Simulation summary

compound, symmetry, functional, result
LiRhSe2, R-3m, LDA, hole effective mass m_h* harmonically averaged over directions 1.712 m₀; median optical excitation energy 2.029 eV
Li2ZnSi, F-43m, HLE16, hole effective mass m_h* harmonically averaged over directions 0.177 m₀
Cu2Ga2STe3, C2, r²SCAN, hole effective mass m_h* harmonically averaged over directions 0.243 m₀; highest Γ-point phonon frequency of the simulation cell 300.8 cm^-1
MgGeN2, R-3m, AM05, hole effective mass m_h* harmonically averaged over directions 0.695 m₀
BeHgSi2P4, I-4, PBEsol, hole effective mass m_h* harmonically averaged over directions 0.277 m₀; G_Hill 53.76 GPa; isotropic Young's modulus in the Voigt–Reuss–Hill (VRH) scheme 134.8 GPa; elastic stiffness constant C11 141.0 GPa; elastic stiffness constant C12 64.37 GPa
ordered Mg0.8Zn0.2Te, R3m, r2SCAN+D4, hole effective mass m_h* harmonically averaged over directions 0.423 m₀
CaZnAsCl, R-3m, rVV10, hole effective mass m_h* harmonically averaged over directions 0.284 m₀; G_Hill 20.66 GPa; isotropic Young's modulus in the Voigt–Reuss–Hill (VRH) scheme 51.98 GPa; elastic stiffness constant C11 88.72 GPa; elastic stiffness constant C12 29.35 GPa
NaIBr2, R-3m, LDA, hole effective mass m_h* harmonically averaged over directions 1.149 m₀; elastic stiffness constant C11 15.63 GPa; elastic stiffness constant C12 13.40 GPa; elastic stiffness constant C13 19.59 GPa; elastic stiffness constant C33 72.83 GPa